Computed values

the reaction Ti(HN(CH3)2)(N(CH3)2)(NH2)* → Ti(N(CH3)2)(NH2)* + HN(CH3)2* on N/Ti-terminated TiN(100) was studied in harmonic transition-state theory on optB88-vdW//rev-vdW-DF2 (remark: the same calculation in rev-vdW-DF2 missed its lab check on barriers), where its lg(k_fwd/s⁻¹) at 200 °C equals 7.9, its lg(k_fwd/s⁻¹) at 300 °C equals 9.0, its lg(k_fwd/s⁻¹) at 400 °C equals 9.7 and its log10 of the reverse rate constant in s⁻¹ at 300 °C, per site at unit coverages equals 8.1.
Within harmonic transition-state theory on rev-vdW-DF2, the reaction CH3NC(CH2)NCH3* → CH3NC(CH2)NCH2* + H* on Ru(10-11) (remark: this method missed its lab check on barriers) is found to have a lg(k_fwd/s⁻¹) at 200 °C of 7.8, a lg(k_fwd/s⁻¹) at 300 °C of 8.7, a lg(k_fwd/s⁻¹) at 400 °C of 9.3 and a log10 of the reverse rate constant in s⁻¹ at 300 °C, per site at unit coverages of 5.9.
Within harmonic transition-state theory on RPBE//rev-vdW-DF2, MoO2Cl2* → MoOCl2* + O* on Mo(110) already carrying 7.1 × 10¹⁴ CH3/cm² (surface cell area 1.12 nm²) (remark: the saddle has no imaginary mode on a rigid slab; may be too fast, as any rise to the separated fragments isn't counted) is found to have a lg(k_fwd/s⁻¹) at 200 °C of 12.7, a lg(k_fwd/s⁻¹) at 300 °C of 12.7, a lg(k_fwd/s⁻¹) at 400 °C of 12.7 and a log10 γ (reaction probability per gas-phase collision with the surface, no blocking by the layer, 300 °C) of -5.6.
Within harmonic transition-state theory on RPBE//rev-vdW-DF2, the reaction Rh(C2H5)(CO)2* + H* → Rh(CO)2* + C2H6* on the Al/Rh-terminated RhAl(110) surface is found to have a log10 of the forward rate constant in site⁻¹ s⁻¹ at 200 °C and unit coverages of 7.3, a log10 of the forward rate constant in site⁻¹ s⁻¹ at 300 °C and unit coverages of 8.3, a log10 of the forward rate constant in site⁻¹ s⁻¹ at 400 °C and unit coverages of 8.9 and a log10 of the reverse rate constant in s⁻¹ at 300 °C, per site at unit coverages of 0.4.
scission of surface-bound CCH2CH2CCCH2CHC into surface-bound CCH2CH2C and CCH2CHC on Ir(211) was studied in harmonic transition-state theory on optB88-vdW//rev-vdW-DF2 (remark: the same calculation in rev-vdW-DF2 missed its lab check on barriers), where its lg(k_fwd/s⁻¹) at 200 °C equals -2.0, its lg(k_fwd/s⁻¹) at 300 °C equals 0.6, its lg(k_fwd/s⁻¹) at 400 °C equals 2.4 and its log10 of the reverse rate constant in s⁻¹ at 300 °C, per site at unit coverages equals -2.4.
Within harmonic transition-state theory on optB88-vdW//rev-vdW-DF2, *AlHF → *AlH + *F on Al3Ta(110) (Al-terminated) (remark: the same calculation in rev-vdW-DF2 missed its lab check on barriers) is found to have a lg(k_fwd/s⁻¹) at 200 °C of 6.8, a lg(k_fwd/s⁻¹) at 300 °C of 8.0, a lg(k_fwd/s⁻¹) at 400 °C of 8.8 and a log10 of the reverse rate constant in s⁻¹ at 300 °C, per site at unit coverages of 13.1.
the dissociation of adsorbed WOF2 into adsorbed WOF and F on W(110) was studied in harmonic transition-state theory on rev-vdW-DF2 (remark: this method missed its lab check on barriers), where its lg(k_fwd/s⁻¹) at 200 °C equals 11.0, its lg(k_fwd/s⁻¹) at 300 °C equals 11.3, its lg(k_fwd/s⁻¹) at 400 °C equals 11.6, its log10 of the reverse rate constant in s⁻¹ at 300 °C, per site at unit coverages equals 8.5 and its log10 of the probability of reaction per surface impingement from the gas at 300 °C equals 0.0.
the reaction HCl* → Cl* + H* on Co/Si-terminated CoSi(100) precovered with 8.5 Cl per nm² (surface cell area 1.17 nm²) was studied in harmonic transition-state theory on rev-vdW-DF2 (remark: this method missed its lab check on clean surfaces' barriers; the surface itself rearranges), where its lg(k_fwd/s⁻¹) at 200 °C equals 3.4, its lg(k_fwd/s⁻¹) at 300 °C equals 4.8, its lg(k_fwd/s⁻¹) at 400 °C equals 5.7 and its log10 γ (reaction probability per gas-phase collision with the surface, no blocking by the layer, 300 °C) equals -7.6.
Within harmonic transition-state theory on rev-vdW-DF2, nitrogen transfer from adsorbed CH2N to the Si-terminated TiSi(210) surface (b < c < a setting) to form adsorbed CH2 (remark: this method missed its lab check on barriers) is found to have a lg(k_fwd/s⁻¹) at 200 °C of -2.6, a lg(k_fwd/s⁻¹) at 300 °C of 0.2, a lg(k_fwd/s⁻¹) at 400 °C of 2.1 and a log10 of the reverse rate constant in s⁻¹ at 300 °C, per site at unit coverages of -3.8.
decomposition of adsorbed Al(CH3)Cl to adsorbed AlCl and adsorbed CH3 on Al-terminated θ-CuAl2(001) was studied in harmonic transition-state theory on optB88-vdW//rev-vdW-DF2 (remark: the same calculation in rev-vdW-DF2 missed its lab check on barriers), where its lg(k_fwd/s⁻¹) at 200 °C equals 6.4, its lg(k_fwd/s⁻¹) at 300 °C equals 7.5, its lg(k_fwd/s⁻¹) at 400 °C equals 8.3 and its log10 of the reverse rate constant in s⁻¹ at 300 °C, per site at unit coverages equals 10.6.
the reaction Sc(N(CH3)2)2* → Sc(CH3NCH2)(N(CH3)2)* + H* on Al/Sc-terminated Al3Sc(111) was studied in harmonic transition-state theory on r2SCAN+rVV10//rev-vdW-DF2 (remark: the same calculation in rev-vdW-DF2 missed its lab check on barriers), where its lg(k_fwd/s⁻¹) at 200 °C equals 5.1, its lg(k_fwd/s⁻¹) at 300 °C equals 6.5, its lg(k_fwd/s⁻¹) at 400 °C equals 7.5 and its log10 of the reverse rate constant in s⁻¹ at 300 °C, per site at unit coverages equals 5.1.
Within harmonic transition-state theory on optB88-vdW//rev-vdW-DF2, the decomposition of surface-bound CH2NH to surface-bound CH2 and NH on silicon-terminated CoSi2(111) (remark: the same calculation in rev-vdW-DF2 missed its lab check on barriers; the barrier may be too low, as DFT didn't follow the whole path) is found to have a lg(k_fwd/s⁻¹) at 200 °C of 2.4, a lg(k_fwd/s⁻¹) at 300 °C of 4.4, a lg(k_fwd/s⁻¹) at 400 °C of 5.7, a log10 of the reverse rate constant in s⁻¹ at 300 °C, per site at unit coverages of 5.6 and a log10 of the probability of reaction per surface impingement from the gas at 300 °C of -0.5.